DFT results

Task: estimate the r²SCAN+rVV10 result for monoclinic TlIn<sub>2</sub>GaCl<sub>4</sub> (P2/m).
Answer: density-of-states mass of conduction electrons 0.36 m₀, electron effective density of states (Nc) at 300 K 5.5e+18 per cm³, energy separation to the next conduction band 0.07 eV, effective mass (holes) 0.40 m₀, hole density-of-states effective mass 0.54 m₀ and valence-band effective DOS at 300 K 1e+19 per cm³

Task: estimate the DFT (r2SCAN) result for orthorhombic Ca<sub>2</sub>AgAu<sub>2</sub>Zn (Ibam).
Answer: σ<sub>abs</sub>/V for a small spherical nanoparticle in water at λ = 400–700 nm 25 μm²/μm³ and σ<sub>abs</sub>/V for a small spherical nanoparticle in water at λ = 700–1350 nm 5.4 μm²/μm³

Task: estimate the DFT (r2SCAN) result for Mg3HfRh4 (R-3m).
Answer: unscreened plasma energy of the conduction electrons 5.32 eV, lowest bare plasma energy over all polarisations 5.01 eV, first (lowest) plasmon energy 15.13 eV, plasmonic FOM (−Re ε/Im ε) at 633 nm 0.39, solar energy absorption of an opaque layer 40 % and visible light transmittance of a 10 nm film 30 %

Q: What does DFT (r2SCAN) give for monoclinic Sc<sub>2</sub>AuZn<sub>2</sub> (Cm)?
A: The number of 3d electrons per scandium atom in filled states is 2.0, the scandium 3d band centre (filled states only, Fermi level at zero) is -1.81 eV, the number of 5d electrons per gold atom in filled states is 9.6, the gold 5d band centre (filled states only, Fermi level at zero) is -5.40 eV, the number of 3d electrons per zinc atom in filled states is 10 and the zinc 3d band centre (filled states only, Fermi level at zero) is -7.47 eV.

Q: What does DFT (r2SCAN) give for tetragonal Cr<sub>3</sub>NiIr<sub>4</sub> (I4/mmm)?
A: The Ni-site μ<sub>spin</sub> magnitude (incl. SOC) is 0.45 μ_B.

Task: estimate the DFT (r2SCAN) result for monoclinic La<sub>2</sub>RhPdAu (P2<sub>1</sub>/m).
Answer: σ<sub>abs</sub>/V for a small spherical nanoparticle in water at λ = 400–700 nm 15 μm²/μm³ and σ<sub>abs</sub>/V for a small spherical nanoparticle in water at λ = 700–1350 nm 6.5 μm²/μm³

Q: What does r²SCAN + spin-orbit coupling give for C6H4N2O6 (P21/c)?
A: The spin splitting of the valence band is 0.00 meV, the valence-band spin-splitting constant is 0.00 eV Å, the CB spin splitting is 0.00 meV and the conduction-band spin-splitting constant α is 0.00 eV Å.

Q: What does r²SCAN+rVV10 give for monoclinic CaSnI<sub>4</sub> (P2/m)?
A: The electron effective mass parallel to the layers is 0.38 m₀, the density-of-states mass of conduction electrons is 1.2 m₀, the electron effective density of states (Nc) at 300 K is 3.2e+19 per cm³, the energy separation to the next conduction band is 0.45 eV, the effective mass (holes) is 1.2 m₀ and the hole effective mass parallel to the layers is 0.95 m₀.